First-principles data

According to ωB97X-D3(BJ), gaseous BF(OH2) (name: aquafluoroboron) (remark: the neutral has a lower form) has an internuclear separation R(B–F) of 1.269 Å, an internuclear separation R(B–O) of 2.857 Å and a F–B–O valence angle of 94 °.
At the ωB97X-D3(BJ) level, gaseous BFCl2 (name: dichlorofluoroborane) shows an internuclear separation R(B–F) of 1.316 Å, a centre-to-ligand B–Cl distance of 1.741 Å, an angle Cl-B-Cl of 121 ° and a Cl–B–F valence angle of 119 °.
At the ωB97X-D3(BJ) level, gaseous BF(NH2)2 (name: diaminofluoroborane) shows an internuclear separation R(B–F) of 1.357 Å, a centre-to-ligand B–N distance of 1.415 Å, a F–B–N valence angle of 118 ° and an angle N-B-N of 125 °.
According to B3LYP-D4/C-PCM, the first transition state in the aqueous cleavage of the B-F bond of [B(OH)2F-F]⁻ by acid hydrolysis with H3O⁺ (3 further explicit waters, etchant at 1 mol/L, dissociative path; at this point: B-F breaks and H transfer) has an internuclear distance of the scissile B–F bond to the leaving group of 2.009 Å and a modulus of the imaginary frequency ω$_i$ of 349 1/cm.
At the B3LYP-D4/C-PCM level, the intermediate in the aqueous cleavage of the B-F bond of [B(OH)3-F]⁻ by acid hydrolysis with H3O⁺ (3 further explicit waters, etchant at 1 mol/L, dissociative path; at this point: with the bond broken and nothing in its place) shows an internuclear distance of the scissile B–F bond to the leaving group of 4.781 Å.
According to ωB97X-D3(BJ), gaseous BF(OH2)⁺ (doublet, cation of: aquafluoroboron) has an internuclear separation R(B–F) of 1.274 Å, an internuclear separation R(B–O) of 1.474 Å and a F–B–O valence angle of 115 °.
According to B3LYP-D4/C-PCM, the intermediate in the aqueous cleavage of the B-F bond of [B(OH)2F-F]⁻ by water (helped by HF) (3 further explicit waters, etchant at 1 mol/L, dissociative path; at this point: with the bond broken and nothing in its place) has an internuclear distance of the scissile B–F bond to the leaving group of 3.871 Å.
At the B3LYP-D4/C-PCM level, the intermediate in the aqueous cleavage of the B-F bond of [B(OH)3-F]⁻ by water (3 further explicit waters, in pure water, dissociative path; at this point: with the bond broken and nothing in its place) shows an internuclear distance of the scissile B–F bond to the leaving group of 3.415 Å.
According to ωB97X-D3(BJ), the TS of the ligand exchange NbF$_5$(g) + BCl$_3$(g) → NbClF$_4$(g) + BCl$_2$F(g) (singlet reaction channel) has a r(B–F) for the bond being formed of 1.98 Å and a Mayer bond order of the forming B-F bond of 0.27.